DFT results

cubic Si (Fd-3m, No. 227), Mg substituting for Si at the 30° Shockley partial, Burgers vector 1/6⟨112⟩, line along ⟨110⟩, glide plane (111), core structure: glide set, with its core atoms paired along the line, one defect per 15.4 Å of line by HSE06 on r2SCAN geometries (remark: the same calculation in r2SCAN missed its lab check) → defect–dislocation binding energy at midgap E<sub>F</sub>, q = 0 at the core and q = -1 in the bulk, positive for attraction 1.02 eV, segregation energy to the dislocation for charge state 0, sign chosen so that positive means attraction 1.15 eV, segregation energy to the dislocation for charge state -1, sign chosen so that positive means attraction 0.96 eV, segregation energy to the dislocation for charge state -2, sign chosen so that positive means attraction 0.77 eV
SiC (P63mc), Ti on Si's site at the Si core of the basal 30° Shockley partial, 4H polytype, Burgers vector 1/3⟨1-100⟩, line along ⟨11-20⟩, glide plane (0001), core structure: glide set, with its core atoms paired along the line, one defect per 12.3 Å of line by DFT-r2SCAN (remark: this method missed its lab check in Si) → defect–dislocation binding energy at E<sub>F</sub> = E<sub>V</sub> + 0.44 eV, positive for attraction 0.63 eV, defect–dislocation binding energy at E<sub>F</sub> = E<sub>V</sub> + 2.44 eV, positive for attraction 0.75 eV